Q: What does DFT (r2SCAN) give for InAlP2 (P-4m2) doped with zinc to 6.8×10²⁰ cm⁻³ (6.25% of the indium sites) (ordered alloy, periodic array of neutral dopants, at the undoped r2SCAN lattice, site symmetry -42m) (remark: not checked against measurements)?
A: The mean NN distance dNN of Zn is 2.398 angstrom, the Zn off-center displacement is 0.00 angstrom and the average distance from the original host atom to its nearest neighbors before substitution is 2.538 angstrom.

Task: estimate the DFT (r2SCAN) result for InAlP2:Zn (P-4m2, 12.5% of In sites, [Zn] = 1.4×10²¹ cm⁻³) (ordered alloy, periodic array of neutral dopants, at the undoped r2SCAN lattice, site symmetry -42m) (remark: not checked against measurements).
Answer: mean NN distance dNN of Zn 2.400 angstrom, Zn off-center displacement 0.00 angstrom and average distance from the original host atom to its nearest neighbors before substitution 2.538 angstrom